Simulation summary

## TiRh7 [Fm-3m, cubic], +2% biaxial strain in the (110) plane
PBEsol results
E_strain: 19.25 meV per atom
mean in-plane stress σ_∥ (positive = tensile): 10.86 GPa

## Sr6Ca6SnSi5 [P-6, hexagonal], -1.5% biaxial strain in the (0001) plane
r2SCAN results
E_strain: 3.796 meV per atom
mean in-plane stress σ_∥ (positive = tensile): -1.265 GPa

## HgSb2SeSCl2 [Cm], +1% biaxial strain in the (100) plane
r2SCAN results
E_strain: 0.450 meV per atom
mean in-plane stress σ_∥ (positive = tensile): 0.301 GPa

## Fr3KBr4 [Cmmm], +3% uniaxial strain along [010], other dimensions held
r2SCAN results
E_strain: 3.240 meV per atom
axial stress under uniaxial loading (tensile positive): 0.730 GPa